Calculated properties

TiFePdSi2 in I-4m2 by DFT-r2SCAN (remark: doubtful: it includes the strain energy of another functional's geometry) → ΔEf -0.37 eV/atom
CoPtGe2 in P21 by DFT-r2SCAN (remark: doubtful: it includes the strain energy of another functional's geometry) → ΔEf -0.07 eV/atom
ScNbO4 in #115 by rSCAN (remark: doubtful: it includes the strain energy of another functional's geometry) → ΔEf -3.26 eV/atom
FePt2Ni in Pmmm by DFT-PBE (remark: doubtful: it includes the strain energy of another functional's geometry) → ΔEf -0.18 eV/atom
SbI4 in Imma by PET-MAD-S 1.6 (machine-learned potential) (remark: doubtful: it includes the strain energy of another functional's geometry) → ΔEf -0.34 eV/atom
Cu3Au2Ag3Sn4 in P2/m by r2SCAN+rVV10 (remark: doubtful: it includes the strain energy of another functional's geometry) → ΔEf 0.07 eV/atom
ordered CdS0.6Se0.4 in #119 by PET-OMat-S (machine-learned potential) → ΔEf -0.63 eV/atom
ordered PbHf0.5Ti0.5Se3 in #25 by DFT-r2SCAN (remark: doubtful: it includes the strain energy of another functional's geometry) → ΔEf -0.94 eV/atom
MgZn2N2 in #164 by PBE+D3 (remark: doubtful: it includes the strain energy of another functional's geometry) → ΔEf -0.23 eV/atom
BaHg2Si2Te7 in #7 by DFT (LDA) (remark: doubtful: it includes the strain energy of another functional's geometry) → ΔEf -0.28 eV/atom
RuCo3Si4 in #146 by DFT (LDA) (remark: doubtful: it includes the strain energy of another functional's geometry) → ΔEf -0.71 eV/atom
ordered In0.5Ga0.5Te in #187 by optB86b-vdW → ΔEf -0.29 eV/atom
Ti2MoRu in #10 by DFT-PBEsol → ΔEf -0.27 eV/atom
ordered Cd0.25Mg0.75S0.5Se0.5 in #35 by AM05 → ΔEf -1.12 eV/atom
CaFeCO2 in #123 by rev-vdW-DF2 → ΔEf -0.95 eV/atom
ordered Hf0.25Ti0.75Si in #11, P21/m ordering, 40% unlike pairs by MACE-MPA-0 (machine-learned potential) → ΔEf -0.77 eV/atom
LiFeNbO4 in #74 by DFT-PBE → ΔEf -2.06 eV/atom
Al7P2As5 in #160 by DFT (LDA) (remark: doubtful: it includes the strain energy of another functional's geometry) → ΔEf -0.53 eV/atom
BaAl2SnO6 in #155 by DFT-r2SCAN (remark: doubtful: it includes the strain energy of another functional's geometry) → ΔEf -2.57 eV/atom
Ta3WC4 in C2/c by PW91 (remark: doubtful: it includes the strain energy of another functional's geometry) → ΔEf -0.46 eV/atom
ordered Ta0.5Nb0.5P in #156 by DFT-PBEsol (remark: doubtful: it includes the strain energy of another functional's geometry) → ΔEf -0.14 eV/atom
Cs4HgP2 in R-3m by DFT-r2SCAN (remark: doubtful: it includes the strain energy of another functional's geometry) → ΔEf -0.49 eV/atom
ordered Ti0.5Zr0.5Si2 in #38 by DFT-r2SCAN (remark: doubtful: it includes the strain energy of another functional's geometry) → ΔEf -0.58 eV/atom
VSe2 in #164 by TPSS (remark: doubtful: it includes the strain energy of another functional's geometry) → ΔEf -0.70 eV/atom
Er2CH2 in #119 by DFT-PBEsol → ΔEf -0.12 eV/atom
CoPtGeSi in Pmn21 by DFT-PBEsol (remark: doubtful: it includes the strain energy of another functional's geometry) → ΔEf -0.53 eV/atom
ordered Hf0.5Zr0.5Se2 in #65 by WC (remark: doubtful: it includes the strain energy of another functional's geometry) → ΔEf -1.19 eV/atom
HfWTe4 in #10 by DFT-PBE (remark: doubtful: it includes the strain energy of another functional's geometry) → ΔEf -0.29 eV/atom
Na2PbO2 in #19 by DFT-r2SCAN (remark: doubtful: it includes the strain energy of another functional's geometry) → ΔEf -1.41 eV/atom
ordered Mg0.8Cd0.2S in #119 by SevenNet-0 (machine-learned potential) → ΔEf -1.26 eV/atom
VSbO5 in #38 by SCAN (remark: doubtful: it includes the strain energy of another functional's geometry) → ΔEf -1.85 eV/atom
Pb2TiSnO6 in I4mm by MACE-MPA-0 (machine-learned potential) → ΔEf -1.99 eV/atom